crystal	case	method	remark	result
bare TiN(100)	reaction Ru(chd)(CO)3 → Ru(chd)(CO)2* + CO* (Ru(chd)(CO)3 = tricarbonyl(1,3-cyclohexadiene)ruthenium) at a full inhibitor layer of 3-hexyne (bound by hexyne → C6H9* + ½ H2; 2.8 per nm²), less one molecule per cell,, 1.78 nm² cell, gas at 10 Pa	transition-state theory on r2SCAN+rVV10	not checked against measurements; from a constrained structure, not a true saddle; with estimated vibrations	Arrhenius activation energy Ea with the adsorbed state as initial state, T = 250 °C 0.93 eV; log10(A / s⁻¹) for the reaction from the adsorbed state at 250 °C 13.1; log10 of the rate constant from the adsorbed state in s⁻¹ at 250 °C 4.1; log kb (base 10, backward reaction, s⁻¹) at 250 °C 10.9; log10 of the forward turnover frequency in s⁻¹ at 250 °C, neglecting the reverse reaction -2.4
amorphous HfO2 with 6.7 OH/nm²	reaction C4H11O3Si* + H* → C4H10 + H2O3Si* at a full inhibitor layer of butyltrihydroxysilane (bound by Si(nBu)(OH)3 + OH* → SiC4H11O3* + H2O; 4.2 per nm²), lateral cell area: 1.19 nm²	transition-state theory on rev-vdW-DF2//r2SCAN+rVV10	r2SCAN+rVV10 missed its lab check on layers' densities and losses; a higher saddle may lie on the way; one patch of a glass that a learned potential made; other bonds change too; with estimated vibrations	common logarithm of the forward-reaction rate coefficient in s⁻¹ at 250 °C -12.0
amorphous SiO2 with 4.1 OH/nm²	hydridodimethylaluminium adsorbed on a full inhibitor layer of (dimethylamino)trimethylsilane (bound by SiMe3(NMe2) + H* → SiC3H9* + C2H7N; 2.8 per nm²), 10 Pa gas pressure, 1.45 nm² cell	transition-state theory on ωB97M-V//r2SCAN+rVV10	not checked against measurements; one patch of a glass that a learned potential made; the slab has a lower form; with estimated vibrations	log10(equilibrium coverage) of the molecularly adsorbed species at 250 °C, as a fraction of sites and with reactions neglected -6.6
bare Cu(111)	reaction Ru(EtCp)2 → Ru(EtCp)* + EtCp* (Ru(EtCp)2 = bis(ethylcyclopentadienyl)ruthenium) at a full inhibitor layer of imidazole (bound by imidazole → C3H3N2* + ½ H2; 6.1 per nm²), 1.48 nm² cell	r2SCAN+rVV10	not checked against measurements; a surface atom is drawn up, over an unknown barrier; from a constrained structure, not a true saddle	apparent barrier (transition state vs. separated reactants) 4.15 eV; activation barrier relative to the adsorbed state 4.83 eV
tungsten (110) surface with an ordered (2×1) oxygen adlayer in three-fold hollows at half-monolayer coverage	tricarbonyl(trimethylenemethane)ruthenium adsorbed on a full inhibitor layer of aniline (bound by aniline → C6H6N* + ½ H2; 3.5 per nm²), less one molecule per cell,, 10 Pa gas pressure, 1.70 nm² cell	transition-state theory on r2SCAN+rVV10	not checked against measurements; with estimated vibrations	log10(equilibrium coverage) of the molecularly adsorbed species at 250 °C, as a fraction of sites and with reactions neglected -5.0
bare Ru(0001) surface	reaction [C6H6N]* + CCTBA → [C6H6N]Co2(CO)5(C6H10)* + CO (CCTBA = dicobalt hexacarbonyl tert-butylacetylene) at a full inhibitor layer of aniline (bound by aniline → C6H6N* + ½ H2; 1.9 per nm²), 10 Pa gas pressure, 1.57 nm² cell	transition-state theory on rev-vdW-DF2//r2SCAN+rVV10	not checked against measurements; a spectator ligand has slipped on or left its metal; the product can fall back, so it assumes a further step that takes 1 s; with estimated vibrations	log10 of the net rate per site in s⁻¹ at 150 °C, for this reaction in the absence of competing ones -3.7; log10 of the net rate per site in s⁻¹ at 250 °C, for this reaction in the absence of competing ones -6.6; log10 of the net rate per site in s⁻¹ at 350 °C, for this reaction in the absence of competing ones -7.7